[r²SCAN+rVV10] WC(10-10) covered by LiTl(110): interface separation energy = 2.04 J m⁻², closest atomic contact across the interface = 2.24 Å, interfacial contact potential = -1.81 eV
[r²SCAN+rVV10] TaSi2(0001) covered by Ir(111): interface separation energy = 5.99 J m⁻², closest atomic contact across the interface = 2.35 Å, interfacial contact potential = 1.34 eV
[r²SCAN] CaLa2Bi2 [Pnma]: shear modulus G = 19 GPa, E-modulus = 50 GPa
[r²SCAN+rVV10] CaF2(111) covered by Ca2PI(10-11), fit 2: interface separation energy = 0.388 J m⁻², closest atomic contact across the interface = 2.22 Å, interfacial dipole = 0.389 eV
[r²SCAN+rVV10 with HSE06 band edges] KErS2(10-14) grown on WSe2(0001) (remark: 4f levels left out): barrier height for holes going from KErS2 to WSe2 = -0.393 eV, barrier height for electrons going from WSe2 to KErS2 = 1.39 eV
[r²SCAN+rVV10] BaAl2O4(0001) covered by CaAl4O7(100): interface separation energy = 1.97 J m⁻², closest atomic contact across the interface = 1.74 Å, interfacial dipole = -0.0533 eV
[r²SCAN+rVV10] vertical LaOCl/GaTe heterostructure of monolayers: interface binding energy = 10.6 meV/Å^2, interface spacing = 3.56 Å, interfacial dipole = -0.0591 eV
[a dielectric-dependent hybrid + SOC] SrxCa1−xTiO3 (x = 0.5)–NaNbO3 heterointerface (substrate: AgNbO3(001)): barrier height for holes going from Sr0.5Ca0.5TiO3 to NaNbO3 = 0.232 eV, theoretical bandgap of Sr0.5Ca0.5TiO3 = 3.63 eV, theoretical bandgap of NaNbO3 = 3.39 eV